With DFT (r2SCAN), we obtain for hexagonal europium platinum boride (EuPt4B) [P6/mmm] a net magnetization of 1.1 μ_B/atom.
Calculations on trigonal potassium bromide (KBr3) [P3_121] with r2SCAN+rVV10 yield a net magnetization of 0.0 μ_B/atom.
With r2SCAN+rVV10, we obtain for trigonal palladium hafnium sulfide (PdHfS4) [P-3m1] a net magnetization of 0.0 μ_B/atom.
Calculations on cubic PaIn3 intermetallic [Pm-3m] with DFT (r2SCAN) yield a net magnetization of 0.0 μ_B/atom.
Calculations on hexagonal TiIrAl intermetallic [P-62m] with DFT (r2SCAN) yield a net magnetization of 0.0 μ_B/atom.
With DFT (r2SCAN), we obtain for ZrNiAl5 [P4/mmm] a net magnetization of 0.0 μ_B/atom.
Calculations on BaScPt2Bi2 [P3m1] with r2SCAN+rVV10 yield a net magnetization of 0.0 μ_B/atom.
Calculations on rhombohedral indium zirconium telluride (InZrTe2) [R-3m] with DFT (r2SCAN) yield a net magnetization of 0.0 μ_B/atom.